At the LDA level, wurtzite GaN with 8.33% Be and 8.33% Sn on the cation sublattice (fully relaxed, single Ga40Be4Sn4N48 SQS) (remark: the same calculation in r2SCAN+rVV10 missed its lab check) shows an optical permittivity perpendicular to c of 5.89 and an optical permittivity along c of 6.16.
According to rev-vdW-DF2, 1T-PtSe2 (monolayer, free-standing), defect: Ni adatom (remark: such values missed their lab check) has a transition level above valence band (+2/+1) of -0.73 eV, a transition level below conduction band (+2/+1) of 2.03 eV, a transition level relative to the vacuum level (+2/+1) of -6.59 eV, a transition level above valence band (+1/0) of 0.15 eV, a transition level below conduction band (+1/0) of 1.15 eV and a transition level relative to the vacuum level (+1/0) of -5.71 eV.